According to DFT-PBEsol, CuRuNb<sub>2</sub> (space group P4/mmm) (uniaxial strain ε = -3% along [001]) has a N(E) within ~0.2 eV of E<sub>F</sub> of 0.803 states/eV per atom, an avg. Fermi velocity v<sub>F</sub> of 2.967 10⁵ m/s, an E<sub>strain</sub> of 4.573 meV per atom and a uniaxial stress (+ tensile, − compressive) of -2.917 GPa.
At the DFT-PBEsol level, Sn<sub>2</sub>NiCu<sub>4</sub>Ag (space group Amm2) (-0.5% equibiaxial strain in (100)) shows a N(E) within ~0.2 eV of E<sub>F</sub> of 0.378 states/eV per atom and a ⟨σ<sub>∥</sub>⟩ (tension positive) of -0.867 GPa.
According to DFT-r2SCAN, BiGaO<sub>2</sub>Te (space group I4mm) has a N(E) within ~0.2 eV of E<sub>F</sub> of 0.192 states/eV per atom.
At the DFT-r2SCAN level, a 2D sheet of WNbTe₄ shows a N(E) within ~0.2 eV of E<sub>F</sub> of 0.332 states/eV per atom.
At the DFT (LDA) level, Ge<sub>2</sub>Ga<sub>2</sub>Te<sub>5</sub> (space group P-3m1) shows a N(E) within ~0.2 eV of E<sub>F</sub> of 0.436 states/eV per atom.
According to DFT-PBEsol, NiCoGeSi (space group P4mm) (remark: doubtful) has a N(E) within ~0.2 eV of E<sub>F</sub> of 0.474 states/eV per atom.
According to PBE+D3(BJ), In<sub>3</sub>Au<sub>3</sub>N<sub>2</sub>Sb<sub>2</sub> (space group P4mm) has a N(E) within ~0.2 eV of E<sub>F</sub> of 0.411 states/eV per atom.
According to DFT-PBEsol, Sn<sub>2</sub>Ag<sub>3</sub>Pd<sub>3</sub> (space group Pmm2) has a N(E) within ~0.2 eV of E<sub>F</sub> of 0.381 states/eV per atom.